Within DFT (PBEsol), Pb$_6$Se$_5$Te (P-6m2, hexagonal) (remark: without LO-TO splitting) is found to have a highest Γ-point phonon frequency of 148 1/cm.

Within DFT (PBE), B2 cobalt monoaluminide (Pm-3m, cubic) (+1% (110) biaxial strain, out-of-plane dimension fixed) (remark: without LO-TO splitting) is found to have a highest Γ-point phonon frequency of 322 1/cm.

Within PET-OMAD-S (machine-learned potential), LaPSc (I4/mmm, tetragonal) (remark: without LO-TO splitting) is found to have a highest Γ-point phonon frequency of 325 1/cm.

Within PET-OMat-S (machine-learned potential), Sn3Si5 (P-43m) (remark: without LO-TO splitting) is found to have a highest Γ-point phonon frequency of 411 1/cm.

Within EAM (force field), B2 AuMg (Pm-3m, cubic) (remark: without LO-TO splitting) is found to have a highest Γ-point phonon frequency of 255 1/cm.

Al$_3$As$_2$Sb (Imm2, orthorhombic) was studied in DFT (PBEsol) (remark: without LO-TO splitting), where its highest Γ-point phonon frequency equals 350 1/cm.

O$_7$Sc$_2$Ti$_2$ (C2/m, monoclinic) ([100] axis strained uniaxially by +1.5%) was studied in DFT (PBEsol) (remark: without LO-TO splitting), where its highest Γ-point phonon frequency equals 859 1/cm.

Ba2CuWSe6 (I4/m) was studied in PET-OMat-S (machine-learned potential) (remark: without LO-TO splitting), where its highest Γ-point phonon frequency equals 220 1/cm.

AlB2-type HfB2 (P6/mmm) (-3% uniaxial strain along [0001]) was studied in DFT (PBEsol) (remark: without LO-TO splitting), where its highest Γ-point phonon frequency equals 796 1/cm.

Within DFT (PBEsol), Cu$_2$Li (P-3m1, trigonal) (constrained to the LiAg$_2$ lattice) (remark: without LO-TO splitting) is found to have a highest Γ-point phonon frequency of 181 1/cm.

Mg3Zn2CdS3Se3 (P31m) was studied in DFT (PBEsol) (remark: without LO-TO splitting), where its highest Γ-point phonon frequency equals 342 1/cm.

Within PET-OMAD-S (machine-learned potential), ordered Mg$_{0.5}$Zn$_{0.5}$O (R3m, rhombohedral) ((10-10) biaxial strain, ε = -1.5%) (remark: without LO-TO splitting) is found to have a highest Γ-point phonon frequency of 547 1/cm.